Simulation summary

Formula, Space group, Functional, Electron Frohlich coupling, Hole Frohlich coupling, Mean longitudinal polar phonon [meV]
Al2Si4O10(O2), "P-1, #2", r2SCAN+rVV10 and r2SCAN, 6.71, 16.9, 96